First-principles data

- monoclinic ZrO2 [P21/c, monoclinic], La_Zr–Cl_O center, charge -1, spin 1/2, on the O site with 3 Zr at a mean 2.09 Å, about C1 symmetry, nucleus: Zr with 7 O at 2.05 to 2.28 Å, 5.57 Å from the atom with the most spin: DD-PBE0 on HSE06 geometries (remark: hardly checked against measurements for such a metal; the orbital term is left out, and may be large; the isotropic part lacks core polarization) Zr-91 spin-dipolar hyperfine constant A_dip (A∥ = A_iso + 2A_dip) 0.31 MHz
- HfZrO4 [Pc, monoclinic], Ga_Hf–C_O center, polar orthorhombic phase, Hf and Zr in alternate (001) planes, charge 0, spin 1/2, on the O site with 2 Hf and 1 Zr at a mean 2.11 Å, about C1 symmetry, nucleus: Zr with 7 O at 2.08 to 2.24 Å, 3.1 Å from the atom with the most spin: PBEsol on HSE06 geometries (remark: this charge is never the stable one; the isotropic part lacks core polarization) Zr-91 spin-dipolar hyperfine constant A_dip (A∥ = A_iso + 2A_dip) -2.14 MHz
- monoclinic HfO2 [P21/c], La on Hf's site next to Zr on Hf's site, charge +1, spin 1, about C1 symmetry, nucleus: Zr with 7 O at 2.05 to 2.20 Å, part of the defect, 2.05 Å from the atom with the most spin: HSE06 (remark: the isotropic part lacks core polarization) Zr-91 spin-dipolar hyperfine constant A_dip (A∥ = A_iso + 2A_dip) -0.37 MHz